Calculated properties

compound, case, method, remark, formation energy at the electrode's Fermi level (against fcc Al and bcc Ta) [eV]
Al on Ta's site in a stack of amorphous SiO2 between TaN(001) electrodes with 4.0 more O per nm², "2.1 Å from the electrode's outer plane at interface 1, at a site bonded to 5 N + 1 O, 8.0×10¹³ per cm²", HSE06, one site in one model; the defect moves or rebonds away from this site; includes another atom's leaving its site; a hybrid's energy for a metal is a doubtful reference; not checked against measurements, -1.20